Relaxed structures from a DFT study of C on O's site next to Sr on Hf's site in HfO2 (Pca21); at a 3-fold site of O

They can include metastable forms, forms that only their symmetry keeps from distorting, and reference structures, such as a clean host or a free molecule. Many lattices were held, and may come from another functional. Learned potentials proposed many of the starting structures, and made any amorphous part.

A supercell with the defect (1 C, 31 Hf, 63 O and 1 Sr atoms, charge -1, net moment 1 μB), relaxed in r2SCAN:
96
Lattice="10.4922 0 0 0 5.0301 10.1176 5.2461 -10.0602 0" pbc="T T T"
Hf 5.425 -8.859 0.019
Hf 8.029 -6.208 0.021
Hf 13.286 -6.205 0.001
Hf 10.654 -3.857 0.012
O 6.625 -5.236 1.219
O 4.027 -4.827 1.239
O 6.704 -0.156 1.193
O 4.004 0.244 1.234
O 11.884 -5.248 1.264
O 9.275 -4.867 1.266
O 1.411 -0.21 1.31
O 9.296 0.19 1.276
O 11.186 -7.912 1.804
O 8.544 -7.202 1.85
O 13.815 -7.203 1.801
O 5.955 -2.91 1.805
O 11.185 -2.88 1.83
O 3.357 -2.18 1.772
O 8.607 -2.184 1.771
O 5.941 -7.936 1.899
Hf 5.152 -1.15 2.316
Hf 5.071 -6.177 2.547
Hf 10.305 -6.241 2.541
Hf 7.703 -3.89 2.531
Hf 12.944 -3.883 2.466
Hf 10.338 -1.166 2.533
Hf 7.714 1.175 2.526
Hf 2.417 1.169 2.575
O 6.571 -5.335 3.711
O 3.717 -4.965 3.685
O 6.508 -0.165 3.72
O 11.661 -5.27 3.787
O 9.109 -4.841 3.795
O 3.941 0.043 3.801
O 9.112 0.212 3.789
O 1.217 -0.213 3.855
O 7.309 -2.772 4.211
O 9.744 -7.259 4.34
O 12.474 -2.998 4.324
C 4.26 -1.313 4.268
O 15.03 -7.179 4.369
O 9.872 -2.134 4.354
O 1.943 2.111 4.404
O 7.151 2.147 4.363
Hf 10.63 -3.905 5.012
Sr 5.24 -3.598 5.009
Hf 8.061 -1.157 5.027
Hf 7.976 -6.161 5.061
Hf 13.251 -6.2 5.057
Hf 5.412 1.13 5.075
Hf 10.638 1.21 5.074
Hf 2.412 -1.371 5.387
O 11.797 -5.232 6.311
O 9.255 -4.805 6.31
O 6.618 -0.212 6.295
O 9.231 0.221 6.331
O 6.651 -5.227 6.376
O 14.347 -4.903 6.389
O 11.758 -0.078 6.436
O 3.896 0.265 6.353
O 11.343 -2.701 6.705
O 8.608 -2.173 6.86
O 5.911 2.136 6.894
O 0.685 2.229 6.88
O 8.55 2.836 6.885
O 3.296 2.921 6.929
O 3.365 -2.219 6.989
O 6 -2.786 7.171
Hf 10.288 -6.2 7.576
Hf 15.559 -6.141 7.557
Hf 7.663 -3.852 7.6
Hf 12.924 -3.946 7.601
Hf 5.049 -1.112 7.605
Hf 10.267 -1.134 7.607
Hf 2.431 1.235 7.615
Hf 7.684 1.172 7.578
O 11.713 -5.225 8.825
O 9.107 -4.825 8.838
O 6.475 -0.198 8.84
O 6.461 -5.226 8.891
O 14.352 -4.803 8.889
O 11.703 -0.184 8.883
O 3.834 0.223 8.867
O 9.078 0.203 8.86
O 12.401 -2.859 9.383
O 9.795 -2.157 9.391
O 7.172 2.163 9.405
O 4.564 2.897 9.435
O 9.814 2.868 9.384
O 7.226 -2.917 9.538
O 4.574 -2.108 9.488
O 1.927 2.167 9.456
Hf 10.67 -3.84 10.092
Hf 5.415 1.158 10.096
Hf 8.098 3.832 10.109
Hf 2.789 3.887 10.112

A supercell with the defect (1 C, 31 Hf, 63 O and 1 Sr atoms, charge -1, net moment 1 μB), relaxed in HSE06:
96
Lattice="10.4922 0 0 0 5.0301 10.1176 5.2461 -10.0602 0" pbc="T T T"
Hf 5.424 -8.857 0.028
Hf 8.029 -6.211 0.03
Hf 13.286 -6.212 0.011
Hf 10.656 -3.856 0.019
Hf 8.1 -1.207 0.003
O 6.638 -5.225 1.222
O 4.04 -4.84 1.246
O 6.715 -0.147 1.197
O 4.02 0.227 1.229
O 11.899 -5.235 1.267
O 9.288 -4.879 1.27
O 1.425 -0.201 1.316
O 9.309 0.177 1.281
O 11.195 -7.902 1.792
O 8.552 -7.213 1.841
O 13.823 -7.214 1.793
O 5.968 -2.896 1.79
O 11.199 -2.868 1.818
O 3.372 -2.194 1.755
O 8.62 -2.196 1.764
O 5.948 -7.926 1.89
Hf 5.158 -1.148 2.322
Hf 7.703 -3.886 2.54
Hf 12.946 -3.879 2.472
Hf 10.344 -1.169 2.541
Hf 7.714 1.176 2.535
Hf 5.073 -6.179 2.559
Hf 10.306 -6.248 2.551
Hf 2.415 1.177 2.58
O 6.565 -5.325 3.715
O 3.71 -4.968 3.691
O 6.505 -0.16 3.725
O 11.652 -5.266 3.79
O 9.1 -4.845 3.8
O 3.955 0.067 3.789
O 9.106 0.202 3.794
O 1.212 -0.204 3.861
O 7.294 -2.759 4.199
C 4.212 -1.286 4.244
O 9.738 -7.262 4.334
O 12.456 -2.996 4.317
O 9.865 -2.144 4.345
O 15.02 -7.189 4.358
O 1.929 2.123 4.392
O 7.142 2.156 4.35
Hf 10.627 -3.908 5.018
Sr 5.23 -3.585 5.02
Hf 8.062 -1.161 5.033
Hf 7.971 -6.162 5.068
Hf 13.251 -6.203 5.063
Hf 5.413 1.134 5.08
Hf 10.636 1.213 5.082
Hf 2.394 -1.389 5.406
O 11.804 -5.225 6.315
O 9.26 -4.817 6.312
O 6.624 -0.201 6.296
O 9.236 0.212 6.336
O 6.657 -5.223 6.385
O 14.352 -4.917 6.396
O 11.759 -0.076 6.442
O 3.904 0.25 6.36
O 11.351 -2.694 6.698
O 8.619 -2.184 6.849
O 5.919 2.146 6.882
O 0.692 2.234 6.868
O 8.557 2.823 6.872
O 3.302 2.908 6.915
O 3.382 -2.244 6.966
O 6.016 -2.769 7.156
Hf 10.284 -6.204 7.58
Hf 15.56 -6.148 7.564
Hf 12.927 -3.953 7.609
Hf 7.659 -3.847 7.606
Hf 5.049 -1.116 7.614
Hf 10.263 -1.135 7.614
Hf 2.434 1.234 7.62
Hf 7.682 1.175 7.584
O 11.698 -5.214 8.826
O 9.093 -4.837 8.839
O 6.46 -0.185 8.843
O 6.448 -5.215 8.898
O 14.339 -4.818 8.895
O 11.69 -0.177 8.888
O 3.819 0.21 8.874
O 9.065 0.19 8.863
O 12.395 -2.851 9.371
O 9.787 -2.169 9.381
O 1.918 2.177 9.44
O 7.165 2.172 9.395
O 4.554 2.883 9.416
O 9.806 2.855 9.374
O 7.216 -2.906 9.531
O 4.564 -2.122 9.474
Hf 10.671 -3.837 10.095
Hf 5.413 1.161 10.104
Hf 2.79 3.881 10.116

A supercell with the defect (1 C, 31 Hf, 63 O and 1 Sr atoms, charge -1, net moment 1 μB), relaxed in PBEsol:
96
Lattice="10.4922 0 0 0 5.0301 10.1176 5.2461 -10.0602 0" pbc="T T T"
Hf 5.425 -8.858 0.018
Hf 8.031 -6.208 0.018
Hf 10.656 -3.858 0.012
O 6.623 -5.238 1.223
O 4.026 -4.825 1.242
O 6.705 -0.157 1.199
O 4.002 0.245 1.241
O 11.883 -5.251 1.268
O 9.274 -4.867 1.27
O 1.41 -0.212 1.314
O 9.295 0.191 1.28
O 11.186 -7.914 1.803
O 8.544 -7.201 1.846
O 13.816 -7.202 1.797
O 5.957 -2.912 1.797
O 11.185 -2.882 1.829
O 3.36 -2.178 1.772
O 8.609 -2.186 1.767
O 5.942 -7.937 1.896
Hf 5.152 -1.155 2.316
Hf 5.069 -6.173 2.545
Hf 10.304 -6.243 2.539
Hf 7.702 -3.893 2.526
Hf 12.945 -3.884 2.463
Hf 10.338 -1.165 2.532
Hf 7.713 1.175 2.524
Hf 2.413 1.17 2.574
O 6.57 -5.333 3.715
O 3.719 -4.962 3.69
O 6.504 -0.167 3.725
O 11.664 -5.273 3.791
O 9.109 -4.841 3.799
O 3.935 0.026 3.807
O 9.11 0.211 3.794
O 1.214 -0.211 3.859
O 7.305 -2.772 4.202
O 9.74 -7.264 4.335
O 12.473 -2.997 4.318
C 4.261 -1.309 4.277
O 15.026 -7.178 4.362
O 9.869 -2.133 4.352
O 1.94 2.113 4.399
O 7.149 2.145 4.361
Hf 10.632 -3.905 5.009
Sr 5.242 -3.593 5.01
Hf 8.061 -1.158 5.026
Hf 7.977 -6.159 5.059
Hf 13.252 -6.199 5.055
Hf 5.414 1.125 5.074
Hf 10.637 1.209 5.07
Hf 2.408 -1.378 5.398
O 11.796 -5.231 6.316
O 9.255 -4.803 6.314
O 6.622 -0.21 6.301
O 9.231 0.223 6.336
O 6.649 -5.224 6.378
O 14.348 -4.897 6.39
O 11.753 -0.075 6.442
O 3.89 0.269 6.355
O 11.35 -2.696 6.695
O 8.612 -2.174 6.855
O 5.91 2.134 6.891
O 0.686 2.232 6.874
O 8.552 2.839 6.881
O 3.295 2.925 6.926
O 3.364 -2.218 7
O 6.004 -2.782 7.164
Hf 10.286 -6.2 7.574
Hf 15.558 -6.138 7.555
Hf 7.662 -3.853 7.599
Hf 12.921 -3.949 7.602
Hf 5.048 -1.107 7.598
Hf 10.264 -1.132 7.606
Hf 2.427 1.237 7.615
Hf 7.684 1.173 7.576
O 11.713 -5.228 8.831
O 9.109 -4.823 8.844
O 6.477 -0.201 8.843
O 6.462 -5.227 8.895
O 14.353 -4.801 8.893
O 11.705 -0.185 8.887
O 3.835 0.225 8.869
O 9.079 0.205 8.864
O 12.4 -2.861 9.382
O 9.795 -2.157 9.388
O 7.171 2.162 9.402
O 4.562 2.898 9.431
O 9.815 2.869 9.379
O 7.227 -2.919 9.535
O 4.576 -2.105 9.484
O 1.927 2.167 9.458
Hf 10.671 -3.842 10.093
Hf 13.289 -1.175 10.115
Hf 5.417 1.156 10.09
Hf 8.1 3.832 10.108
Hf 2.792 3.889 10.111

A supercell with the defect (1 C, 31 Hf, 63 O and 1 Sr atoms, charge -1, net moment 1 μB), relaxed in RPBE:
96
Lattice="10.4922 0 0 0 5.0301 10.1176 5.2461 -10.0602 0" pbc="T T T"
Hf 8.029 -6.205 0.003
Hf 10.652 -3.857 0.004
O 6.607 -5.252 1.209
O 4.006 -4.802 1.227
O 6.688 -0.172 1.187
O 11.867 -5.26 1.259
O 9.258 -4.847 1.259
O 1.388 -0.223 1.293
O 9.275 0.213 1.26
O 3.987 0.271 1.257
O 11.171 -7.924 1.823
O 13.802 -7.176 1.816
O 5.935 -2.939 1.823
O 3.334 -2.152 1.814
O 8.583 -2.163 1.782
O 5.928 -7.948 1.904
O 8.528 -7.176 1.865
O 11.164 -2.897 1.859
Hf 5.156 -1.167 2.306
Hf 5.07 -6.167 2.53
Hf 10.307 -6.229 2.531
Hf 7.705 -3.894 2.52
Hf 12.942 -3.881 2.467
Hf 10.323 -1.161 2.517
Hf 7.713 1.183 2.509
Hf 2.405 1.178 2.552
O 6.584 -5.35 3.703
O 3.737 -4.95 3.68
O 6.507 -0.157 3.705
O 11.679 -5.261 3.784
O 9.124 -4.829 3.792
O 1.216 -0.214 3.83
O 3.899 -0.053 3.848
O 9.115 0.228 3.779
O 7.324 -2.793 4.227
O 9.756 -7.257 4.344
C 4.429 -1.353 4.327
O 15.054 -7.16 4.383
O 12.52 -2.983 4.367
O 9.887 -2.108 4.376
O 1.973 2.082 4.421
O 7.169 2.138 4.382
Hf 13.256 -6.19 5.049
Hf 10.638 -3.887 5.02
Sr 5.259 -3.62 4.994
Hf 8.056 -1.153 5.017
Hf 7.984 -6.162 5.052
Hf 5.418 1.134 5.074
Hf 10.636 1.206 5.065
Hf 2.507 -1.279 5.287
O 11.789 -5.256 6.304
O 9.242 -4.795 6.303
O 6.614 -0.227 6.29
O 9.228 0.23 6.324
O 3.891 0.307 6.341
O 6.636 -5.238 6.354
O 14.341 -4.874 6.372
O 11.768 -0.11 6.418
O 11.258 -2.78 6.784
O 8.566 -2.15 6.878
O 5.899 2.119 6.911
O 0.67 2.207 6.897
O 8.54 2.858 6.904
O 3.295 -2.155 7.004
O 3.282 2.942 6.957
O 5.952 -2.832 7.192
Hf 15.556 -6.131 7.54
Hf 10.292 -6.195 7.573
Hf 7.661 -3.859 7.588
Hf 12.913 -3.923 7.581
Hf 5.039 -1.118 7.575
Hf 10.273 -1.148 7.595
Hf 2.422 1.232 7.609
Hf 7.691 1.168 7.57
O 11.732 -5.239 8.821
O 9.122 -4.807 8.839
O 6.49 -0.221 8.824
O 3.851 0.24 8.85
O 6.478 -5.246 8.877
O 14.366 -4.782 8.87
O 11.715 -0.195 8.873
O 9.093 0.221 8.855
O 12.418 -2.878 9.416
O 9.81 -2.135 9.415
O 7.186 2.144 9.419
O 9.831 2.89 9.399
O 7.244 -2.937 9.548
O 4.586 -2.085 9.499
O 1.946 2.149 9.485
O 4.585 2.923 9.472
Hf 5.422 -3.83 10.11
Hf 10.669 -3.842 10.087
Hf 13.286 -1.166 10.103
Hf 5.419 1.149 10.076
Hf 8.094 3.844 10.086
Hf 2.79 3.89 10.111
